Calculated properties

1. Nb4 Ru5 Ti1 [P4/mmm, tetragonal], shear strain of +5.4% between the [001] and [100] directions: DFT (LDA) N(E) within ~0.2 eV of EF 0.957 states/eV per atom, E(ε) − E(0) 9.251 meV atom⁻¹, tangential stress 3.911 GPa
2. InY3Al2N6 [P3m1]: SevenNet-0 (machine-learned potential) polycrystalline shear modulus in the Voigt-Reuss-Hill approximation 36.42 GPa, aggregate Young's modulus Y (VRH) 99.37 GPa, single-crystal elastic constant C11 174.7 GPa, single-crystal elastic constant C12 96.56 GPa, single-crystal elastic constant C13 98.52 GPa, single-crystal elastic constant C33 161.4 GPa
3. Ge1 Hf1 N2 [P4/nmm, tetragonal]: MACE-MPA-0 (machine-learned potential) heat of formation -0.8 eV atom⁻¹
4. boron antimonide (BSb), 2D form, in-plane strain: +1.2%, biaxial: DFT (r2SCAN) E(ε) − E(0) 6.601 meV atom⁻¹, mean in-plane 2D stress (positive = tensile) 1.528 N/m